Computed values

Q: What does HSE06 ΔSCF on r2SCAN+rVV10 geometries give for a surface Ti atom (bonded to 6 O; 1.5 Å below the adsorbate-free surface's top heavy atom) beside intact adsorbed ClF3 on hydroxylated anatase TiO$_2$ (001) facet with 4.7 singly coordinated OH groups per nm² (0.78 nm⁻² coverage) (remark: its lab check passed, but had no case like this; the real surface's full reconstruction is left out; partly dissociated, with a bond stretched by over 18%; less sure for a transition metal in a compound)?
A: The ΔBE(Ti 2p3/2) vs. the substrate peak is -0.11 eV.